DFT results

HSE predicts that Bi2GeTe4 (space group R-3m) has a calculated band gap of 1.09 eV. As measured, it has a band gap of 0.18 eV.
r²SCAN, from the Fermi surface gives SnV3 (space group Pm-3n) a mean plasma frequency of 0.48 eV.
GGA-PBEsol predicts that CuCa (space group Cmcm) has a resistivity at 300 K of 8.8 μΩ cm.
r²SCAN predicts that zinc-blende ruthenium carbide has an energy of formation of 0.37 eV per atom.
r²SCAN+rVV10 with independent particles and HSE06's gap predicts that rubidium tetrabromopalladate (space group P4/mmm) has an electronic permittivity by independent particles of 3.22, a spread of the onset of absorption between polarisations of 2.36 eV, a limiting solar efficiency of a film 500 nm thick of 1.4 % and an absorption coefficient at 589 nm of 0.00 per μm.
r²SCAN+D4 predicts that GaSCl (space group Pnnm) has a mean electron mass of 0.42 electron masses.
r²SCAN predicts that K2Be(CN2)2 (space group I-4) has a net moment of 0.00 μB per atom.
r²SCAN gives Ga5MgBa3 (space group R32) a volume of 30.3 Å³ per atom.
r²SCAN gives Th2Al2C3 (space group C2/m) a volume of 15.8 Å³ per atom.
PBE with independent particles and HSE06's gap, where absorption reaches 1 per μm predicts that Ag2TmAsS4 (space group P2) (gap: HSE06, wavelength: 589, thickness: 500) (remark: by direct transitions alone, 0.96 eV above the indirect gap) has a photon energy at which absorption reaches 1 per μm of 2.24 eV.
GGA-PBEsol gives RuLu2 (space group I4/mmm) an energy of formation of -0.36 eV per atom.
r²SCAN gives cubic double perovskite WCdSr2O6 a volume of 13.9 Å³ per atom.
r²SCAN gives CrVH4 (space group P4/mmm) a net moment of 0.00 μB per atom.
r²SCAN+rVV10 predicts that Rb2SiP2 (space group Ibam) has a change of the mean refractive index with pressure of 15.70 10⁻³ per GPa, a largest acousto-optic figure of merit for longitudinal sound of 21.91 10⁻¹⁵ s³/kg and a largest Brillouin figure n⁷p²/ρv of 731 10⁻⁹ m² s/kg.
r²SCAN predicts that TiSc2N3 (space group Immm) has a density of 4.68 g/cm³, an energy above competing phases of 12 meV/atom, a cohesive energy of 6.61 eV/atom and a states at Fermi level of 0.24 per eV per atom.
HSE predicts that MgCN2 (space group R-3m) has a volume of 10.9 Å³ per atom.
r²SCAN+rVV10 predicts that V2In4O7 (space group P-3m1) has an energy of formation of -1.83 eV per atom.
r²SCAN+rVV10 predicts that MgSb2O6 (space group P42/mnm) (remark: without LO-TO splitting) has a top optical phonon of 807 cm⁻¹.
r²SCAN+rVV10 predicts that CrMnTe2Cl (space group R3m) (remark: the magnetic order is undecided) has a net moment of 1.60 μB per atom.
r²SCAN+D4 gives tetragonal AgI (space group P4/nmm) a density of 6.13 g/cm³ and an energy above competing phases of -84 meV/atom. In the lab, AgI (β, wurtzite, P63mc) shows a density of 5.67 g/cm³.
r²SCAN+rVV10 predicts that silver antimony sulfide (space group Fdd2) has a density-of-states mass of the electrons of 1.84 mₑ, an electron mass in the lightest direction of 0.21 mₑ, an electron mass in the heaviest direction of 1.10 mₑ, an electrons' distance to the next band at their edge of 0.13 eV, a density-of-states mass of the holes of 0.35 mₑ and a hole mass in the lightest direction of 0.17 mₑ.
r²SCAN predicts that CuCsTeO3 (space group P21/m) (temperature: 300) has a share of the heat-carrying phonons' scattering that is by four-phonon collisions at 300 K by the Boltzmann equation in r2SCAN of 32 % and a free path beyond which half of the heat is carried at 300 K by the Boltzmann equation in r2SCAN of 2.7 nm.
r²SCAN+rVV10, from the optical spectrum gives Al4Ag (space group P63/mmc) (wavelength: 633, thickness: 10) a plasma energy of the free electrons of 7.88 eV.
r²SCAN+rVV10 predicts that AgTe (space group P21/c) (remark: without LO-TO splitting) has a top optical phonon of 165 cm⁻¹.